compound & space group & theory & wavelength of the reflectance dip [nm] & reflectance at the local minimum of the reflection spectrum [%] \\
\hline
SrCaPdSi3 & Fmmm & r2SCAN & 440 & 35 \\
cubic CuAgAuAl & F$\bar{4}$3m, No. 216 & r2SCAN & 520 & 24 \\
tetragonal Hf$_2$TaZn & P4/mmm, No. 123 & r2SCAN & 700 & 49 \\
half-Heusler MgNiSb & - & r2SCAN & 560 & 10 \\
tetragonal Sc$_2$RuCu$_2$ & I4/mmm, No. 139 & r2SCAN & 440 & 40 \\
rhombohedral SrMgAg$_4$In$_2$ & R$\bar{3}$m, No. 166 & r2SCAN & 540 & 55 \\
orthorhombic rhodium vanadate & Cmmm, No. 65 & r2SCAN & 690 & 36 \\
orthorhombic Fe$_2$CoSi & Pmmm, No. 47 & r2SCAN & 490 & 49 \\
TiCo5Ga2 & I4/mmm & r2SCAN & 690 & 50 \\
tetragonal Sr$_2$Cu$_3$ZnSn$_4$ & P$\bar{4}$m2, No. 115 & r2SCAN & 570 & 39 \\
orthorhombic Ba$_4$Ag$_3$Sn & Pmm2, No. 25 & r2SCAN & 440 & 36 \\
Nb2Pt9Cu & P4/mmm & r2SCAN & 480 & 60 \\
cubic MgRhPtGa & F$\bar{4}$3m, No. 216 & r2SCAN & 440 & 37 \\
tetragonal SrNi$_2$Al$_9$ & I4$_1$/amd, No. 141 & r2SCAN & 390 & 59 \\
Ba6RhAu & C2/m & r2SCAN+rVV10 & 470 & 45 \\
cubic ScMnPd$_2$ & Fm$\bar{3}$m, No. 225 & r2SCAN & 500 & 31 \\
orthorhombic HfRu$_6$Al$_5$ & Immm, No. 71 & r2SCAN & 570 & 32 \\
tetragonal titanium diphosphide & I4/mcm, No. 140 & r2SCAN & 400 & 43 \\
monoclinic Sc$_3$Cu$_2$Al$_4$ & C2/m, No. 12 & r2SCAN & 440 & 36 \\
orthorhombic ordered ZrGa$_{1.5}$Al$_{1.5}$ & Pmmm, No. 47 & r2SCAN & 530 & 47 \\
trigonal BiCoPdO$_6$ & P$\bar{3}$1c, No. 163 & r2SCAN+U & 610 & 21 \\
PtAu2Zn6 & Fmmm & r2SCAN & 430 & 52 \\
orthorhombic La$_3$Ir$_2$Pd$_2$Ge$_4$ & Immm, No. 71 & r2SCAN & 550 & 39 \\
tetragonal V$_4$FeRu & P4/mmm, No. 123 & r2SCAN & 690 & 58 \\
Ti2AlB2 & Cmmm & r2SCAN & 510 & 45 \\
monoclinic Ca$_2$YZrAs$_4$ & P2/m, No. 10 & r2SCAN & 400 & 23 \\
trigonal CeMg$_2$P$_2$ & P$\bar{3}$m1, No. 164 & r2SCAN & 610 & 18 \\
Y3Ag2Ga3 & Cmcm & r2SCAN & 430 & 36 \\
tetragonal Ba$_4$Mg$_3$Ga & P4/mmm, No. 123 & r2SCAN & 700 & 49 \\
tetragonal YAu$_2$Ga$_2$ & I4/mmm, No. 139 & r2SCAN & 620 & 50 \\
cubic Sr$_3$Ir$_4$Ga$_4$ & I$\bar{4}$3m, No. 217 & r2SCAN & 410 & 23 \\
tetragonal SrAmVO$_4$ & I4mm, No. 107 & r2SCAN+U & 700 & 3 \\